Computed values

Task: estimate the RPBE//rev-vdW-DF2 result for the Rh(acac)(CO)2 surface species (acac = 2,4-pentanedionate) on (100)-oriented Rh (acac: acetylacetonate) (remark: the same calculation in rev-vdW-DF2 missed its lab check on binding energies).
Answer: adsorption free energy in the harmonic approximation at 200 °C and 10 Pa 0.19 eV, adsorption free energy in the harmonic approximation at 300 °C and 10 Pa 0.52 eV and adsorption free energy in the harmonic approximation at 400 °C and 10 Pa 0.84 eV